First-principles data

r²SCAN+rVV10 gives Th$_3$PaSe$_4$ (space group I4/mmm, #139) a free-carrier plasma frequency of 3.52 eV, an rms electron group velocity at E$_F$ of 3.75 ×10⁵ m/s, a ρλ of 16.4 ×10⁻¹⁶ Ω m², a smallest intraband plasma frequency of 3.36 eV, a maximum plasma frequency of 3.82 eV and a product of bulk resistivity and mean free path (ρ$_{0λ}$) along the optimal axis of 15.7 ×10⁻¹⁶ Ω m².
r2SCAN meta-GGA predicts that Sr$_3$Pt$_2$In$_3$ (space group C2/m, #12) has a free-carrier plasma frequency of 3.87 eV, an rms electron group velocity at E$_F$ of 6.23 ×10⁵ m/s, a ρλ of 21.0 ×10⁻¹⁶ Ω m², a smallest intraband plasma frequency of 3.15 eV, a maximum plasma frequency of 4.45 eV and a product of bulk resistivity and mean free path (ρ$_{0λ}$) along the optimal axis of 15.6 ×10⁻¹⁶ Ω m².
r2SCAN meta-GGA gives SrCd$_2$Ga$_2$ (space group I4/mmm, #139) a free-carrier plasma frequency of 5.64 eV, an rms electron group velocity at E$_F$ of 9.48 ×10⁵ m/s, a ρλ of 14.9 ×10⁻¹⁶ Ω m², a smallest intraband plasma frequency of 5.12 eV, a maximum plasma frequency of 6.57 eV and a product of bulk resistivity and mean free path (ρ$_{0λ}$) along the optimal axis of 11.6 ×10⁻¹⁶ Ω m².
r2SCAN meta-GGA gives Ni$_2$Pt$_8$Cu (space group C2/m, #12) a free-carrier plasma frequency of 3.58 eV, an rms electron group velocity at E$_F$ of 2.91 ×10⁵ m/s, a ρλ of 13.3 ×10⁻¹⁶ Ω m², a smallest intraband plasma frequency of 3.20 eV, a maximum plasma frequency of 3.85 eV and a product of bulk resistivity and mean free path (ρ$_{0λ}$) along the optimal axis of 10.9 ×10⁻¹⁶ Ω m².
r2SCAN meta-GGA predicts that La$_2$B$_3$C$_2$ (space group P2/m, #10) has a free-carrier plasma frequency of 3.64 eV, an rms electron group velocity at E$_F$ of 4.59 ×10⁵ m/s, a ρλ of 18.9 ×10⁻¹⁶ Ω m², a smallest intraband plasma frequency of 2.67 eV, a maximum plasma frequency of 5.02 eV and a product of bulk resistivity and mean free path (ρ$_{0λ}$) along the optimal axis of 10.7 ×10⁻¹⁶ Ω m².
r2SCAN meta-GGA gives La$_2$MnRh$_3$Ge$_4$ (space group P$\bar{4}$m2, #115) a free-carrier plasma frequency of 2.36 eV, an rms electron group velocity at E$_F$ of 2.89 ×10⁵ m/s, a ρλ of 27.5 ×10⁻¹⁶ Ω m², a smallest intraband plasma frequency of 2.15 eV, a maximum plasma frequency of 2.73 eV and a product of bulk resistivity and mean free path (ρ$_{0λ}$) along the optimal axis of 23.7 ×10⁻¹⁶ Ω m².
r²SCAN+rVV10 predicts that La$_6$Bi$_3$SbTe$_2$ (space group C2/m, #12) has a free-carrier plasma frequency of 3.27 eV, an rms electron group velocity at E$_F$ of 6.30 ×10⁵ m/s, a ρλ of 29.4 ×10⁻¹⁶ Ω m², a smallest intraband plasma frequency of 3.21 eV, a maximum plasma frequency of 3.31 eV and a product of bulk resistivity and mean free path (ρ$_{0λ}$) along the optimal axis of 28.6 ×10⁻¹⁶ Ω m².
r2SCAN meta-GGA gives ZrRhPdAl (space group F$\bar{4}$3m, #216) a free-carrier plasma frequency of 4.34 eV, an rms electron group velocity at E$_F$ of 4.21 ×10⁵ m/s and a ρλ of 11.5 ×10⁻¹⁶ Ω m².
r2SCAN meta-GGA predicts that Hf$_2$Cu (space group C2/m, #12) has a free-carrier plasma frequency of 2.89 eV, an rms electron group velocity at E$_F$ of 2.76 ×10⁵ m/s, a ρλ of 17.9 ×10⁻¹⁶ Ω m², a smallest intraband plasma frequency of 2.27 eV, a maximum plasma frequency of 3.22 eV and a product of bulk resistivity and mean free path (ρ$_{0λ}$) along the optimal axis of 14.8 ×10⁻¹⁶ Ω m².
r2SCAN meta-GGA gives SrMg$_2$Si (space group P4/nmm, #129) a free-carrier plasma frequency of 2.97 eV, an rms electron group velocity at E$_F$ of 7.79 ×10⁵ m/s, a ρλ of 44.0 ×10⁻¹⁶ Ω m², a smallest intraband plasma frequency of 0.84 eV, a maximum plasma frequency of 3.59 eV and a product of bulk resistivity and mean free path (ρ$_{0λ}$) along the optimal axis of 30.1 ×10⁻¹⁶ Ω m².
r2SCAN meta-GGA gives Y$_2$NiSn$_6$ (space group Cmmm, #65) a free-carrier plasma frequency of 4.44 eV, an rms electron group velocity at E$_F$ of 7.72 ×10⁵ m/s, a ρλ of 20.4 ×10⁻¹⁶ Ω m², a smallest intraband plasma frequency of 2.43 eV, a maximum plasma frequency of 5.43 eV and a product of bulk resistivity and mean free path (ρ$_{0λ}$) along the optimal axis of 13.7 ×10⁻¹⁶ Ω m².
r2SCAN meta-GGA predicts that RhIrB (space group P2$_1$/m, #11) has a free-carrier plasma frequency of 6.04 eV, an rms electron group velocity at E$_F$ of 5.41 ×10⁵ m/s, a ρλ of 7.70 ×10⁻¹⁶ Ω m², a smallest intraband plasma frequency of 4.73 eV, a maximum plasma frequency of 7.43 eV and a product of bulk resistivity and mean free path (ρ$_{0λ}$) along the optimal axis of 5.41 ×10⁻¹⁶ Ω m².
r²SCAN+rVV10 predicts that Na$_2$PdCl$_5$ (space group Cmcm, #63) has a free-carrier plasma frequency of 2.36 eV, an rms electron group velocity at E$_F$ of 8.38 ×10⁵ m/s, a ρλ of 73.8 ×10⁻¹⁶ Ω m², a smallest intraband plasma frequency of 0.10 eV, a maximum plasma frequency of 4.08 eV and a product of bulk resistivity and mean free path (ρ$_{0λ}$) along the optimal axis of 24.7 ×10⁻¹⁶ Ω m².
r2SCAN meta-GGA predicts that VNi$_6$Ge (space group P4/mmm, #123) has a free-carrier plasma frequency of 2.55 eV, an rms electron group velocity at E$_F$ of 2.02 ×10⁵ m/s, a ρλ of 17.0 ×10⁻¹⁶ Ω m², a smallest intraband plasma frequency of 2.41 eV, a maximum plasma frequency of 2.62 eV and a product of bulk resistivity and mean free path (ρ$_{0λ}$) along the optimal axis of 15.9 ×10⁻¹⁶ Ω m².
r2SCAN meta-GGA predicts that Pd$_3$Zn$_7$ (space group C2/m, #12) has a free-carrier plasma frequency of 7.41 eV, an rms electron group velocity at E$_F$ of 10.0 ×10⁵ m/s, a ρλ of 9.27 ×10⁻¹⁶ Ω m², a smallest intraband plasma frequency of 6.71 eV, a maximum plasma frequency of 7.73 eV and a product of bulk resistivity and mean free path (ρ$_{0λ}$) along the optimal axis of 8.52 ×10⁻¹⁶ Ω m².
r2SCAN meta-GGA predicts that Ca$_6$Mg$_2$P (space group Fm$\bar{3}$m, #225) has a free-carrier plasma frequency of 3.00 eV, an rms electron group velocity at E$_F$ of 3.98 ×10⁵ m/s, a ρλ of 23.4 ×10⁻¹⁶ Ω m² and a spin polarisation of the current of -7 %.
r2SCAN meta-GGA gives Pd$_2$MnAl (space group P4/mmm, #123) a free-carrier plasma frequency of 5.80 eV, an rms electron group velocity at E$_F$ of 6.91 ×10⁵ m/s, a ρλ of 11.1 ×10⁻¹⁶ Ω m², a smallest intraband plasma frequency of 3.94 eV, a maximum plasma frequency of 6.53 eV and a product of bulk resistivity and mean free path (ρ$_{0λ}$) along the optimal axis of 9.24 ×10⁻¹⁶ Ω m².
r2SCAN meta-GGA predicts that YSc2AuN (space group P4/mmm, tetragonal) has a free-carrier plasma frequency of 2.43 eV, an rms electron group velocity at E$_F$ of 2.80 ×10⁵ m/s, a ρλ of 26.6 ×10⁻¹⁶ Ω m², a smallest intraband plasma frequency of 1.97 eV, a maximum plasma frequency of 2.63 eV and a product of bulk resistivity and mean free path (ρ$_{0λ}$) along the optimal axis of 23.5 ×10⁻¹⁶ Ω m².
r2SCAN meta-GGA gives Y8Pd2Ag (space group C2/m) a free-carrier plasma frequency of 2.23 eV, an rms electron group velocity at E$_F$ of 2.31 ×10⁵ m/s, a ρλ of 24.1 ×10⁻¹⁶ Ω m², a smallest intraband plasma frequency of 1.83 eV, a maximum plasma frequency of 2.64 eV and a product of bulk resistivity and mean free path (ρ$_{0λ}$) along the optimal axis of 17.5 ×10⁻¹⁶ Ω m².
r2SCAN meta-GGA gives YPt$_2$O$_6$ (space group P$\bar{3}$1m, #162) a free-carrier plasma frequency of 1.41 eV, an rms electron group velocity at E$_F$ of 1.32 ×10⁵ m/s, a ρλ of 34.2 ×10⁻¹⁶ Ω m², a smallest intraband plasma frequency of 1.15 eV, a maximum plasma frequency of 1.81 eV and a product of bulk resistivity and mean free path (ρ$_{0λ}$) along the optimal axis of 21.1 ×10⁻¹⁶ Ω m².
r2SCAN meta-GGA predicts that MnFeRuGa (space group Cm) has a free-carrier plasma frequency of 2.12 eV, an rms electron group velocity at E$_F$ of 2.40 ×10⁵ m/s, a ρλ of 28.1 ×10⁻¹⁶ Ω m², a smallest intraband plasma frequency of 1.18 eV, a maximum plasma frequency of 3.14 eV and a product of bulk resistivity and mean free path (ρ$_{0λ}$) along the optimal axis of 13.3 ×10⁻¹⁶ Ω m².
r2SCAN meta-GGA predicts that V$_2$InC (space group P6$_3$/mmc, #194) has a free-carrier plasma frequency of 3.63 eV, an rms electron group velocity at E$_F$ of 3.37 ×10⁵ m/s, a ρλ of 13.4 ×10⁻¹⁶ Ω m², a smallest intraband plasma frequency of 2.96 eV, a maximum plasma frequency of 3.92 eV and a product of bulk resistivity and mean free path (ρ$_{0λ}$) along the optimal axis of 11.9 ×10⁻¹⁶ Ω m².
r2SCAN meta-GGA predicts that Fe$_5$Rh (space group C2/m, #12) has a free-carrier plasma frequency of 5.50 eV, an rms electron group velocity at E$_F$ of 5.71 ×10⁵ m/s, a ρλ of 11.5 ×10⁻¹⁶ Ω m², a smallest intraband plasma frequency of 5.20 eV, a maximum plasma frequency of 5.64 eV and a product of bulk resistivity and mean free path (ρ$_{0λ}$) along the optimal axis of 9.63 ×10⁻¹⁶ Ω m².
r2SCAN meta-GGA predicts that La$_2$Au$_{17}$ (space group R$\bar{3}$m, #166) has a free-carrier plasma frequency of 3.86 eV, an rms electron group velocity at E$_F$ of 5.33 ×10⁵ m/s, a ρλ of 18.7 ×10⁻¹⁶ Ω m², a smallest intraband plasma frequency of 3.50 eV, a maximum plasma frequency of 4.51 eV and a product of bulk resistivity and mean free path (ρ$_{0λ}$) along the optimal axis of 14.6 ×10⁻¹⁶ Ω m².